compound; system; method; remark; (+2/0) charge transition level above the VBM of 4H-SiC [eV]
Si substituting for C close to the interface between SiO2 and 4H-SiC(11-20); distance to interface 2: 2.0 Å, within 4H-SiC, site coordination: 4 Si; TASK; "one site in one model; includes a wider rearrangement of the stack; not converged with the cell's size; its depth differs with its charge; the same calculation in HSE06 missed its lab check"; 0.41